DFT results

## rhombohedral ordered Mg<sub>0.5</sub>Hg<sub>0.5</sub>Se [#166]
r2SCAN meta-GGA results
crystallographic density D<sub>x</sub>: 5.64 g/cm^3
formation energy ΔE<sub>cp</sub> relative to the most competing phases: 83 meV/atom
cohesion energy: 2.59 eV per atom

## (42-1) triclinic Al<sub>18</sub>Zn<sub>7</sub>Mo<sub>9</sub>MgGe surface [#1]
r2SCAN meta-GGA results
surface energy: 1.75 J m⁻²

## Cu2Ga2W3MoO16 [P1]
derived from a search for surface states (r2SCAN) results
remark: the crystal distorts in a learned potential
semi-local surface gap normalised to the bulk value, E<sub>g</sub>,surf/E<sub>g</sub>,bulk: 34 %

## cubic OsTa<sub>3</sub> [#223], interstitial hydrogen (H<sub>i</sub>)
r2SCAN meta-GGA results
H binding energy (one added atom): -0.06 eV
volume change on inserting one H atom: 2.4 Å^3
net cell magnetic moment change ΔM for one added H atom: 0.00 μB

## rhombohedral ReUB<sub>4</sub> [#166]
r2SCAN meta-GGA results
crystallographic density D<sub>x</sub>: 13.07 g/cm^3
cohesion energy: 6.72 eV per atom
DOS at the Fermi level: 0.40 per eV per atom

## Mg2HgTe3 [Cc]
r2SCAN+rVV10 results
theoretical band gap: 1.71 eV

## monoclinic K<sub>2</sub>SeS<sub>4</sub> [#5]
r2SCAN+rVV10 results
ΔE<sub>f</sub>: -0.65 eV per atom

## orthorhombic Cs<sub>3</sub>SbO<sub>4</sub> [#62]
r2SCAN+rVV10 results
theoretical band gap: 3.55 eV

## trigonal BiCaLi<sub>7</sub> [#156]
r2SCAN+rVV10 results
incompressibility: 18 GPa

## cubic Al<sub>7</sub>W<sub>17</sub>Ti<sub>8</sub> [#225]
r2SCAN meta-GGA results
incompressibility: 208 GPa

## trigonal Ta<sub>4</sub>Hf<sub>2</sub>C<sub>5</sub> [#151]
r2SCAN meta-GGA results
cell volume per atom: 12.4 Å³/atom

## NaLi5Ga7AlSb2Te12 [P1]
HSE06 hybrid DFT results
theoretical band gap: 1.91 eV